Simulation summary

Calculations on Sb on the Cu site in tetra-auricupride (AuCu) (1 out of 16) with LDA (remark: doubtful: it includes the strain energy of another functional's geometry) yield an energy of substitution of 0.92 eV. With LDA, we obtain for a sheet of In2Po5 (C2/m) (2 layers) an E_vac − E_VBM of 4.50 eV. With DD-r2SCANH, we obtain for wolframite-type scandium tantalate a computed largest spacing between adjacent energy levels near the Fermi level of 6.364 eV and a computed occupied-unoccupied gap of 6.364 eV. With r2SCAN, we obtain for W on the Ta site in Ni1 Rh1 Ta1 Zn1 (I-4m2, tetragonal) (1 out of 8) an energy of substitution of 1.48 eV. With r2SCAN, we obtain for the (001) surface of Mg8AuAl2 (Immm) (14.3 Å film) an electron work function of 4.05 eV. Calculations on S1 Zr3 (P1, triclinic) with PBEsol yield a density of states within about 0.4 eV of the Fermi energy of 0.809 states/eV per atom. With LDA, we obtain for K2 Nb1 O6 Ta1 (Fm-3m, cubic) a bulk modulus of 218 GPa. Calculations on As1 Ba1 Ca1 Cd1 P1 (Cmc2₁, orthorhombic) with PBEsol yield an orientationally averaged effective hole mass (harmonic average) of 0.285 m_e, a Hill-averaged shear modulus GH of 29.08 GPa, a polycrystalline Young's modulus (Hill) of 72.29 GPa, a ν_VRH of 0.243, a polycrystalline longitudinal sound velocity of 4.168 km s⁻¹ and a polycrystalline shear wave velocity of 2.429 km s⁻¹. With PBEsol, we obtain for a neutral Cr interstitial in BiCrF6 (R-3) (32-atom cell) a net spin magnetic moment per cell of 18 μB and a maximum local spin moment of 3.262 μB. Calculations on Y on the Nb site in 2H-niobium disulphide (P6₃/mmc, hexagonal) (1 out of 8) with HSE06+D3(BJ) (remark: doubtful: the cells may differ in a second way, such as a distortion that only some of them made, so their differences needn't come from the stated change) yield a density of states within about 0.4 eV of the Fermi energy of 0.313 states/eV per atom. With r2SCAN, we obtain for As3 Cu4 Hf4 P1 Si2 Sn2 (Fmm2, orthorhombic) an energy relative to the composition-weighted average of Hf₂Cu₂SnSiAs₂ and Hf₂Cu₂SnSiP₂ in their P-4m2 forms of 2.419 meV/atom. With HSE06, we obtain for the neutral O vacancy (site 2 of 2) in Ca1 Mo2 O8 Sr1 (I-4m2, tetragonal) (36-atom supercell) a computed largest spacing between adjacent energy levels near the Fermi level of 3.087 eV and a computed occupied-unoccupied gap of 2.280 eV. With PET-OMat-S (machine-learned potential), we obtain for B on the Ga site (site 2 of 2) in Al1 Ga3 P2 Sb2 (Cmm2, orthorhombic) (1 out of 12) an energy of substitution of 1.49 eV. With PBEsol, we obtain for the (100) surface of HfNb4N5 (I4/m) (7.0 Å film) an electron work function of 3.36 eV. With HSEsol, we obtain for a (010) slab of K1 O6 Pb2 Ru1 (P2₁/c, monoclinic) (thickness t = 12.5 Å) (remark: doubtful) an electron work function of 5.52 eV. With PBEsol, we obtain for Co1 Fe2 Ni2 Pd1 (C2/m, monoclinic) (remark: without LO-TO splitting) an ω_max(Γ) of 284 cm⁻¹. Calculations on a (110) slab of Ba3 Ca1 Mg2 (P4/mmm, tetragonal) (thickness t = 9.0 Å) with PET-OMat-S (machine-learned potential) yield a surface energy per unit area of 0.29 J/m^2. Calculations on a (100) slab of Rh2 Y2 Zn1 (C2/c, monoclinic) (thickness t = 4.8 Å) with PET-OMat-S (machine-learned potential) yield a surface energy per unit area of 1.12 J/m^2. Calculations on the (110) surface of CsO (Cmce) (13.3 Å film) with LDA yield a computed electronic band gap of 0.69 eV. With PBEsol, we obtain for S on the Cl site in Cl1 H2 Li1 O1 (Pmma, orthorhombic) (1 out of 8) an energy of substitution of 3.24 eV. Calculations on neutral interstitial Si in Ir1 Pt3 Si4 Zr2 (P-4m2, tetragonal) (40-atom supercell) with r2SCAN-L yield a density of states within about 0.4 eV of the Fermi energy of 0.298 states/eV per atom. With PBEsol, we obtain for Mo on the Sn site in delta-AuSn (1 out of 16) (remark: doubtful) an energy of substitution of 3.46 eV. Calculations on Ir on the Al site in A15 V₃Al (1 out of 8) with r2SCAN (remark: doubtful) yield a net spin magnetic moment per cell of 8.477 μB. Calculations on Mn on the Mo site (15-fold site) in Mo4 Ni3 (Cmmm, orthorhombic) (1 out of 16) with r2SCAN+rVV10 (remark: doubtful: the cells may be in different spin or electronic states, so their differences needn't come from the stated change) yield a density of states within about 0.4 eV of the Fermi energy of 0.935 states/eV per atom.